Computed values

DFT (PBEsol) gives the Zn_{Si} defect (8-fold site) in calcium nickel silicide CaNi4Si6 in I-42m (site fraction 1/18) a substitution energy E_sub of -0.15 eV.